| formula | symmetry | case | method | remark | result |
|---|---|---|---|---|---|
| LiBiO3 | R-3 | same cell size and shape as LiNbO3 | DFT (PBEsol) | - | mean electron effective mass 0.37 m_e |
| Sr3ZrTi2O9 | P-3m1 | - | WC | - | mean electron effective mass 0.56 m_e |
| Hf2ZrMoN4 | P-6m2 | ordered P-6m2 structure with 0% unlike-atom pairs | DFT-LDA | doubtful: it includes the strain energy of another functional's geometry | energy relative to the P3m1 order 3.202 meV/atom |
| Ti3S4Te2 | P-3m1 | - | r2SCAN meta-GGA | - | density of states within about 0.2 eV of the Fermi level 0.346 states/eV per atom |